Formula & Symmetry & Case & Functional & Result \\
\hline
Mn2GeBr6 & P-31m & P-31m order with 67% unlike pairs & HLE16 & net magnetic moment μ 1.11 μ_B/atom \\
cubic Ta$_2$CrFe & Fm-3m & - & LDA & theoretical electronic band gap 0.00 eV \\